| Compound | Space group | Case | experiment | Functional | Remark | Surface energy [J/m2] |
|---|---|---|---|---|---|---|
| face-centered cubic Au | - | (110) face, 17.2 Å thick film | Au (fcc, Fm-3m): mean surface energy 1.4 J/m² (solid surface tension) | PBE | doubtful: it includes the strain energy of another functional's geometry | 0.8 |
| RuNiAl2 | #123 | (110) face, 4.2 Å thick film | - | PBE | - | 2.1 |
| AuAg | #166 | (10-10) face, 4.2 Å thick film | - | EAM (force field) | - | 1.1 |
| Hf2MnCo | #123 | (110) face, 4.4 Å thick film | - | PET-MAD-S 1.6 (machine-learned potential) | - | 2.4 |
| PtNiSi | #156 | (11-20) face, 7.8 Å thick film | - | r²SCAN+rVV10 | doubtful: it includes the strain energy of another functional's geometry | 2.1 |
| CuPt-ordered InAlP2 | R3m | (11-20) surface, 4.0 Å film | - | PET-MAD-S 1.6 (machine-learned potential) | - | 0.7 |
| zincblende ZnTe | - | (110) face, 6.4 Å thick film | surface energy 0.56 J/m² ((110) face, fracture energy, fracture experiments) | LDA | - | 0.5 |
| Nb3Mo4 | #12 | (001) face, 7.1 Å thick film | - | MACE-MPA-0 (machine-learned potential) | - | 2.8 |
| Pt2GeSi | P21/m | (010) surface, 3.6 Å film | - | PET-OMat-S (machine-learned potential) | - | 0.8 |
| Co | Fm-3m | (111) surface, 10.1 Å film | Co (Fm-3m): mean surface energy 2.282 J/m² (high temperature, near melting point) | LDA | doubtful: it includes the strain energy of another functional's geometry | 2.7 |
| AlBP2 | Cm | (010) surface, 8.3 Å film | - | PBE | doubtful: it includes the strain energy of another functional's geometry | 0.7 |
| PtNiSi2 | P4mm | (110) surface, 9.2 Å film | - | PBE | doubtful: it includes the strain energy of another functional's geometry | 0.8 |
| TiNbRu4Al2 | #166 | (10-10) face, 3.7 Å thick film | - | PBE | doubtful: it includes the strain energy of another functional's geometry | 2.6 |
| Nb | Im-3m | (311) surface, 5.5 Å film | Nb (Im-3m): mean surface energy 2.1 J/m² (high temperature, near melting point) | EAM (force field) | - | 2.3 |
| V2CN | #123 | (110) face, 4.1 Å thick film | - | LDA | - | 1.7 |
| IrNi2Cu | Pmmm | (110) surface, 4.2 Å film | - | PW91 | - | 2.3 |
| NbN | #109 | (110) face, 4.1 Å thick film | - | PBEsol | doubtful: it includes the strain energy of another functional's geometry | 2.9 |
| TiCo2Mn | #225 | (110) face, 8.0 Å thick film | - | MACE-MPA-0 (machine-learned potential) | - | 2.0 |
| In2GaAs3 | #44 | (010) face, 12.6 Å thick film | - | PET-OMat-S (machine-learned potential) | - | 0.5 |
| Sc3In2AlN6 | #12 | (100) face, 4.8 Å thick film | - | PET-MAD-S 1.6 (machine-learned potential) | - | 2.4 |
| gray antimony (Sb) | - | (11-20) face, 10.9 Å thick film | - | PBE | - | 0.4 |
| wurtzite CuCl | P63mc | (11-20) surface, 5.7 Å film | - | PET-OMAD-S+D3(BJ) (machine-learned potential) | - | 0.2 |
| TaNbP2 | #44 | (010) face, 8.3 Å thick film | - | PBE | doubtful: it includes the strain energy of another functional's geometry | 2.8 |
| LuTe | #194 | (11-20) face, 10.0 Å thick film | - | rVV10 | doubtful: it includes the strain energy of another functional's geometry | 0.9 |